First-principles data

| Formula | Space group | Functional | Electronic permittivity by r2SCAN |
|---|---|---|---|
| ZnCN2 | I-42d | r²SCAN | 3.51 |